{"formula": "vacuum-separated Hf0.5Zr0.5O2 (-111) slab containing 2 cation layers and constructed from the monoclinic structure (space group P21/c)", "case": "hafnium planes alternating with zirconium planes, each surface having 4 oxygen atom(s) per 44 Å² cell replaced with 2 fluorine atoms apiece", "xc": "r2SCAN+rVV10", "remark": "not checked against measurements; it may have no barrier to the lower form; only metastable", "polar displacement of the cations relative to the anions in the film's middle (in-plane magnitude) [Å]": 0.020, "polar displacement of the cations relative to the anions in the film's middle (out-of-plane magnitude) [Å]": 0.037}
{"formula": "vacuum-separated ZrO2 (001) slab containing 2 cation layers and constructed from the monoclinic structure (space group P21/c)", "case": "uncovered surfaces", "xc": "r2SCAN+rVV10", "remark": "not checked against measurements; it may have no barrier to the lower form; only metastable", "polar displacement of the cations relative to the anions in the film's middle (in-plane magnitude) [Å]": 0.061, "polar displacement of the cations relative to the anions in the film's middle (out-of-plane magnitude) [Å]": 0.018}
{"formula": "5-cation-layer rutile (P42/mnm) TiO2(001) slab in vacuum", "case": "uncovered surfaces", "xc": "r2SCAN+rVV10", "remark": "not checked against measurements", "polar displacement of the cations relative to the anions in the film's middle (in-plane magnitude) [Å]": 0.163, "polar displacement of the cations relative to the anions in the film's middle (out-of-plane magnitude) [Å]": 0.000}
{"formula": "a free-standing (001) film of 6 cation layers cut from tetragonal (P42/nmc) HfO2", "case": "indexed on a 3.6 × 3.6 × 5.2 Å cell, at +1.5% biaxial strain, bare", "xc": "r2SCAN+rVV10", "remark": "not checked against measurements; it may have no barrier to the lower form; only metastable", "polar displacement of the cations relative to the anions in the film's middle (in-plane magnitude) [Å]": 0.082, "polar displacement of the cations relative to the anions in the film's middle (out-of-plane magnitude) [Å]": 0.000}